{"compound": "LaTa3O9 (100) surface", "space_group": "C2/m", "system": "outermost layer a half-occupied layer of O, subsurface 2 O and Ta, from the bulk band edges", "method": "HSE06", "valence band maximum below the vacuum level [eV]": 7.93}